First-principles data

Task: estimate the HSE06 hybrid DFT result for CsCeTa2O7 [P4/mmm].
Answer: theoretical least direct gap 2.81 eV

Q: What does HSE06 hybrid DFT give for Zn2PI [I-42d]?
A: The theoretical least direct gap is 2.90 eV, the theoretical band gap with spin-orbit coupling is 2.74 eV and the theoretical least direct gap with spin-orbit coupling is 2.74 eV.

Q: What does HSE06 hybrid DFT give for K3RuO3 [Cmcm]?
A: The theoretical least direct gap is 2.54 eV.

Q: What does HSE06 hybrid DFT give for α'-Sr2SiO4 [Pnma]?
A: The theoretical least direct gap is 6.24 eV and the theoretical band gap with spin-orbit coupling is 6.24 eV.